First-principles data

Q: What does hybrid DFT (HSE06) give for the In_Hf-Sc_Hf associate in monoclinic hafnium oxide (charge -1, spin 1/2, about C1 symmetry, nucleus: O with 2 Hf at 2.02 to 2.09 Å and 1 In at 2.10 Å, 2.67 Å from the atom with the most spin) (remark: a lower, rearranged state exists)?
A: The oxygen-17 hyperfine interaction tensor eigenvalue closest to zero is -1.42 MHz, the oxygen-17 hyperfine interaction tensor eigenvalue with the middle absolute value is -1.54 MHz, the oxygen-17 hyperfine interaction tensor eigenvalue farthest from zero is -17.0 MHz and the core correction A1c to the ¹⁷O Fermi-contact hyperfine coupling is 4.16 MHz.

Q: What does hybrid DFT (HSE06) give for Zn on Al's site next to a vacancy of O in alpha-Al2O3 (R-3c) (charge +2, spin 1/2, about C1 symmetry, nucleus: O with 4 Al at 1.87 to 1.96 Å, 3.77 Å from the atom with the most spin)?
A: The oxygen-17 hyperfine interaction tensor eigenvalue closest to zero is 0.38 MHz, the oxygen-17 hyperfine interaction tensor eigenvalue with the middle absolute value is 0.51 MHz, the oxygen-17 hyperfine interaction tensor eigenvalue farthest from zero is -11.9 MHz and the core correction A1c to the ¹⁷O Fermi-contact hyperfine coupling is 3.35 MHz.